Computed values

vdW-DF2 predicts that a (11-20) slab of HfTaN<sub>2</sub> (P-6m2) (thickness t = 7.6 Å) has a density of states within about 0.2 eV of the Fermi energy of 0.558 states/eV per atom.
r2SCAN meta-GGA predicts that a (10-10) slab of ZrRu<sub>2</sub> (P6<sub>3</sub>/mmc) (thickness t = 8.9 Å) has a density of states within about 0.2 eV of the Fermi energy of 1.325 states/eV per atom.
DFT (PBEsol) predicts that a two-dimensional (2D) nanosheet of NbBiCl (P3m1) (2 monolayers) has a density of states within about 0.2 eV of the Fermi energy of 0.550 states/eV per atom.
DFT (PBE) predicts that a (110) slab of TiNbRu<sub>2</sub> (P4/mmm) (thickness t = 8.7 Å) (remark: doubtful) has a density of states within about 0.2 eV of the Fermi energy of 0.792 states/eV per atom.